DFT results

* Mg3ZnO4 [Pmmm], electrons: HSE06+SOC 600 K Seebeck coefficient when doped to 1e+18 carriers per cubic centimeter -442 μV K⁻¹, 600 K Seebeck coefficient when doped to 1e+19 carriers per cubic centimeter -248 μV K⁻¹, 600 K Seebeck coefficient when doped to 1e+20 carriers per cubic centimeter -90 μV K⁻¹
* Ba₂Ge₂Se₅ [Pnma], for T = 300 K: r2SCAN+rVV10 median MFP of heat-carrying phonons 23 nm, median phonon group velocity (heat-carrying modes) 1.6 km s⁻¹, median heat-carrier lifetime 12 ps
* Ba₃AsN [C2/m]: r2SCAN+rVV10 volume per atom 30.1 Å3/atom
* MgBeSn₂As₄ [I-4]: r2SCAN and r2SCAN+rVV10 optical dielectric constant 11.0, vibrational part of the static dielectric constant 2.15, n 3.31, optical birefringence 0.006, optical reflectivity at photon energies below E_g 0.287, electronic polarisability 36.0 Å³ per formula unit
* Sr₆HfO₈ [Fm-3m], for T = 300 K: r²SCAN phonon frequency below which 50% of the heat is carried for a grain size of 100 nm 77 cm⁻¹, phonon frequency below which 90% of the heat is carried for a grain size of 100 nm 195 cm⁻¹
* RbZn₄As₃ [P4/mmm], for T = 300 K: r²SCAN median group velocity of heat-carrying phonons along the direction of lowest thermal conductivity 1.1 km s⁻¹, median τ of heat-carrying phonons along the direction of lowest κ 13 ps
* Ga4As3N [P-43m], at 600 K: r²SCAN median MFP of heat-carrying phonons 66 nm, median phonon group velocity (heat-carrying modes) 2.5 km s⁻¹, median heat-carrier lifetime 25 ps
* Y₂CF₂ [P-3m1], holes: r2SCAN+SOC (remark: The undoped crystal's own electrons and holes change the coefficient by 10 μV/K or more up to 10¹⁸ per cm³ at 900 K, and the second set's often at heavier doping and lower temperature too. Those values hang on the gap, and on giving electrons and holes the same relaxation time. r2SCAN usually makes a gap too narrow. HSE06 gives these bands a gap of 1.94 eV) highest power factor normalised by the relaxation time at 300 K 23 ×10¹⁰ W/(m K² s), highest power factor normalised by the relaxation time at 600 K 53 ×10¹⁰ W/(m K² s), highest power factor normalised by the relaxation time at 900 K 65 ×10¹⁰ W/(m K² s)